r2SCAN predicts that Mn7Ge4 (space group Cm, monoclinic) has a bulk modulus of 75 GPa.